Simulation summary

The reaction O-H* + Si2Cl6 → O-Si(SiCl3)Cl2* + HCl on methylated amorphous SiO2 (a model of SiOCH), with 2.8 Si-CH3 and 1.4 OH per nm² (1.45 nm² cell, gas at 10 Pa) was studied in transition-state theory on r²SCAN+rVV10 (remark: this method missed its lab check on sticking probabilities; one patch of a glass that a learned potential made; the slab may have a lower form), where its Arrhenius activation energy of the reaction from the adsorbed state (250 °C) equals 0.77 eV, its log10 of the prefactor of the reaction from the adsorbed state in s⁻¹ (250 °C) equals 11.0, its log10 of the rate constant of the reaction from the adsorbed state in s⁻¹ (250 °C) equals 3.6, its log10 of the reverse rate constant in s⁻¹ (250 °C) equals 0.9 and its log10 of the reaction probability per collision (250 °C) equals -9.2. The reaction HfCp2Cl2 → Hf(C5H5)2Cl* + Cl* (HfCp2Cl2 = dichlorobis(cyclopentadienyl)hafnium) at a full inhibitor layer of aniline (bound by aniline → C6H6N* + ½ H2; 1.9 per nm²), less one molecule per cell, on clean Ru(0001) (1.57 nm² surface unit cell, gas-phase pressure of 10 Pa) was studied in transition-state theory on rev-vdW-DF2//r²SCAN+rVV10 (remark: not checked against measurements; an unconfirmed saddle; with estimated vibrations), where its Arrhenius activation energy of the reaction from the adsorbed state (250 °C) equals 0.09 eV, its log10 of the rate constant of the reaction from the adsorbed state in s⁻¹ (250 °C) equals 12.3, its log10 of the reverse rate constant in s⁻¹ (250 °C) equals 8.3 and its log10 of the reaction probability per collision (250 °C) equals -2.2. The reaction N-H* + Ru(EtCp)(dmpd) → N-Ru(EtCp)* + Hdmpd (Ru(EtCp)(dmpd) = (2,4-dimethylpentadienyl)(ethylcyclopentadienyl)ruthenium) at a full inhibitor layer of acetic acid (bound by AcOH + NH2* → C2H3O2* + NH3; 4.3 per nm²) on a-Si3N4 surface bearing 4.3 NH2 groups and 4.3 NH groups per nm² (1.16 nm² surface unit cell, gas-phase pressure of 10 Pa) was studied in transition-state theory on optB88-vdW//r²SCAN+rVV10 (remark: not checked against measurements; from a constrained structure, not a true saddle; its edge-sharing tetrahedra may be unusually reactive; one patch of a glass that a learned potential made; the slab has a lower form; with estimated vibrations), where its Arrhenius activation energy of the reaction from the adsorbed state (250 °C) equals 2.92 eV, its log10 of the rate constant of the reaction from the adsorbed state in s⁻¹ (250 °C) equals -13.8, its log10 of the reverse rate constant in s⁻¹ (250 °C) equals -0.9 and its log10 of the reaction probability per collision (250 °C) equals -22.2. Within transition-state theory on optB88-vdW//r²SCAN+rVV10, the reaction [C2H5O]* + MoO2Cl2 → Cl* + [C2H5O]MoO2Cl at a full inhibitor layer of ethanol (bound by EtOH + OH* → C2H5O* + H2O; 5.9 per nm²) on amorphous HfO2 with 6.7×10¹⁴ OH/cm² (1.19 nm² surface unit cell, gas-phase pressure of 10 Pa) (remark: not checked against measurements; from a constrained structure, not a true saddle; one patch of a glass that a learned potential made; the constraint may raise the top; with estimated vibrations) is found to have a Arrhenius activation energy of the reaction from the adsorbed state (400 °C) of 0.47 eV, a log10 of the rate constant of the reaction from the adsorbed state in s⁻¹ (400 °C) of 8.2 and a log10 of the reaction probability per collision (400 °C) of -4.1. The reaction C5H7O2* + H2 → Hacac + H* at a full inhibitor layer of acetylacetone (enol) (bound by Hacac → C5H7O2* + ½ H2; 2.7 per nm²) on clean W(110) (1.48 nm² surface unit cell, gas-phase pressure of 10 Pa) was studied in transition-state theory on rev-vdW-DF2//r²SCAN+rVV10 (remark: r2SCAN+rVV10 missed its lab check on layers' densities and losses), where its Arrhenius activation energy of the reaction from the adsorbed state (250 °C) equals 0.48 eV, its log10 of the rate constant of the reaction from the adsorbed state in s⁻¹ (250 °C) equals 5.5, its log10 of the reverse rate constant in s⁻¹ (250 °C) equals 8.5, its Arrhenius activation energy of desorption of the gaseous product (250 °C) equals 2.17 eV, its log10 of the rate constant of desorption of the gaseous product in s⁻¹ (250 °C) equals -0.3 and its log10 of the reaction probability per collision (250 °C) equals -16.1. The reaction O-H* + Mo(PhEt)2 → O-Mo(PhEt)(PhEt·H)* (Mo(PhEt)2 = bis(ethylbenzene)molybdenum) at a full inhibitor layer of bis(dimethylamino)dimethylsilane (bound by SiMe2(NMe2)2 + H* → SiC4H12N* + C2H7N; 1.8 per nm²), less one molecule per cell, on amorphous Al2O3 with 7.2×10¹⁴ OH/cm² (1.11 nm² surface unit cell, gas-phase pressure of 10 Pa) was studied in transition-state theory on r²SCAN+rVV10 (remark: not checked against measurements; an unconfirmed saddle; crowded by its periodic images; one patch of a glass that a learned potential made; the slab has a lower form; with estimated vibrations), where its Arrhenius activation energy of the reaction from the adsorbed state (250 °C) equals 1.61 eV, its log10 of the prefactor of the reaction from the adsorbed state in s⁻¹ (250 °C) equals 12.2, its log10 of the rate constant of the reaction from the adsorbed state in s⁻¹ (250 °C) equals -3.3 and its log10 of the forward rate per site in s⁻¹, ignoring the reverse reaction (250 °C) equals -5.8.